Compound  Case  Theory  Remark  d(Ru_ads–Si_surf), shortest [angstrom]  d(C_ads–Si_surf), shortest [angstrom]  Largest C-C bond length inside the adsorbate [angstrom]  Maximum Ru-C bond length within the adsorbate [angstrom]
Ru(CH3C(CH)C(CH2)CH3) adsorbed on Ru/Si-terminated CsCl-type RuSi(110) precovered with 14.4 Si per nm²  lateral cell area: 0.97 nm²  rev-vdW-DF2  the surface itself rearranges; an adsorbed state may be short-lived  2.32  1.86  1.52  2.30